Simulation summary

Task: estimate the PBE result for AlB2P2Sb [#156].
Answer: transverse speed of sound in a polycrystal 4.417 km/s and elastic Debye temperature 564.8 K

Task: estimate the MACE-MPA-0 (machine-learned potential) result for HFeSe2 [Pnnm] (+3% biaxial strain in the (100) plane).
Answer: energy relative to the unstrained cell 9.385 meV/atom and mean in-plane stress, positive in tension 3.240 GPa